DFT results

| formula | symmetry | functional | result |
|---|---|---|---|
| monoclinic Mn4SiO7TeCl2 | P2_1/m, #11 | HSE06 | computed layer band gap 3.91 eV |
| AuAlTe2 | Ibam | HSE06 | computed layer band gap 2.35 eV |
| NiV2F12 | P-1 | r2SCAN+U+rVV10 | computed layer band gap 2.46 eV; computed layer least direct gap within one spin 2.50 eV |
| VO(PO4) | P4/n | HSE06 | computed layer band gap 3.30 eV |
| monoclinic Pd(SO4)2·2H2O | P2_1/c, #14 | HSE06 | computed layer band gap 2.87 eV |
| Cu2CrS4 | I-42m | HSE06 | computed layer band gap 1.25 eV |
| triclinic VLaSe4 | P-1, #2 | HSE06 | computed layer band gap 1.92 eV |
| trigonal PbTl2S2 | P-3m1, #164 | r2SCAN+rVV10 | computed layer band gap 1.13 eV; computed layer least direct gap 1.49 eV; computed layer band gap with spin-orbit coupling 0.91 eV |
| Ba6IrN | C2/m | r2SCAN+rVV10 | computed layer band gap 0.00 eV |
| Gd(OH)2I | P21/m | HSE06 | computed layer band gap 3.66 eV |
| monoclinic TiPdSe2 | C2/m, #12 | HSE06 | computed layer band gap 1.22 eV |
| rhombohedral Ge2Te3 | R-3m, #166 | r2SCAN+rVV10 | computed layer band gap 0.00 eV |
| rhombohedral AgSrTeI | R-3m, #166 | HSE06 | computed layer band gap 2.70 eV |
| orthorhombic niobium(IV) telluride (NbTe2) | Fmm2, #42 | HSE06 | computed layer band gap 0.42 eV |
| monoclinic TaOI2 | C2/m, #12 | HSE06 | computed layer band gap 1.83 eV |
| monoclinic Al(HPO4)(H2PO4)·H2O | P2_1/c, #14 | HSE06 | computed layer band gap 7.12 eV |
| trigonal IrPCl2 | P3m1, #156 | r2SCAN+rVV10 | computed layer band gap 2.86 eV; computed layer least direct gap 3.14 eV; computed layer band gap with spin-orbit coupling 2.50 eV |
| monoclinic manganese(IV) fluoride (MnF4) | P2_1/c, #14 | HSE06 | computed layer band gap 4.57 eV |
| PbInS2Br | P21/m | HSE06 | computed layer band gap 2.94 eV |
| monoclinic NbTlOBr4 | C2, #5 | r2SCAN+rVV10 | computed layer band gap 1.46 eV; computed layer least direct gap 1.80 eV; computed layer band gap with spin-orbit coupling 1.40 eV |
| Ta2RhSe6 | C2/m | r2SCAN+rVV10 | computed layer band gap 0.00 eV |
| monoclinic MnHCl4 | C2/c, #15 | r2SCAN+U+rVV10 | computed layer band gap 0.80 eV |
| monoclinic VCaTlO4 | P2_1/m, #11 | HSE06 | computed layer band gap 5.27 eV |
| trigonal FeSn2C6N6 | P-3, #147 | r2SCAN+rVV10 | computed layer band gap 4.19 eV; computed layer least direct gap 4.19 eV; computed layer band gap with spin-orbit coupling 4.09 eV |